Computed values

crystal; case; method; remark; nuclear quadrupole coupling constant C_Q of ¹⁷O [MHz]
amorphous InGaZnO4 (cooled at 270 K/ps); "O atom (bonded to 1 In and 3 Zn; 3.93 Å from the defect) at interstitial H (charge -1; as a hydroxyl; nearest metals Ga at 2.3 Å, Ga at 2.3 Å, Zn at 2.4 Å, Zn at 2.5 Å and In at 3.2 Å)"; LAK on r2SCAN geometries; "such values missed their lab check; a learned potential made the glass; metals trap two of the electrons, and in HSE06 such forms are almost never as stable as charge +1; includes a lasting rearrangement of the glass"; 2.53